First-principles data

compound; system; method; effective CN of Si; mean bond distance of Si to its bonded neighbours [Å]; effective CN of Zr; mean bond distance of Zr to its bonded neighbours [Å]; effective CN of Hf; mean bond distance of Hf to its bonded neighbours [Å]
Hf₀.₂₅Zr₀.₇₅O₂ + 3.12 at.% Si (cation basis), orthorhombic Pbca, antipolar; zero stress, one Zr₂₄Hf₇SiO₆₄ special quasirandom structure (SQS); r2SCAN+rVV10; 4.7; 1.768; 6.8; 2.145; 6.8; 2.137